First-principles data

r2SCAN+rVV10 predicts that pyridine adsorbed on hydroxylated bixbyite In2O3(111), with 3.4 bridging OH per nm² (molecularly adsorbed at 0.56 per nm²) has a length of the shortest adsorbate-to-surface N-In bond of 2.45 angstrom.